First-principles data

| crystal | symmetry | functional | surface energy [J/m2] |
|---|---|---|---|
| Sr<sub>3</sub>Ga<sub>2</sub>O<sub>6</sub>(12-32) surface | R3c, #161 | r2SCAN | 1.13 |